{"compound": "the transition state in the aqueous cleavage of the Sc-O bond of Sc(OH)F(H2O)-OSc(OH)2(H2O) (a cluster model of Sc2O3) by OH⁻", "system": "3 further explicit waters, etchant at 1 mol/L, hydrolysis; at this point: Sc-O breaks", "method": "ωB97M-V/SMD//B3LYP-D4", "Wiberg index of the scissile Sc–O bond to the leaving group": 0.06, "q_IAO(central Sc) [e]": 1.41, "leaving-oxygen IAO charge [e]": -0.89}
{"compound": "first transition state in Sc2O3 etching by aqueous HF with H3O⁺, modeled as Sc-O bond breaking in the Sc(OH)F(H2O)-OSc(OH)2(H2O) cluster", "system": "3 further explicit waters, etchant at 1 mol/L, its parts already together, a path on which the metal first binds the new group; at this point: Sc-F forms", "method": "ωB97M-V/SMD//B3LYP-D4", "Wiberg index of the scissile Sc–O bond to the leaving group": 0.50, "q_IAO(central Sc) [e]": 1.47, "leaving-oxygen IAO charge [e]": -0.81, "Sc-F Wiberg bond order (forming bond)": 0.07}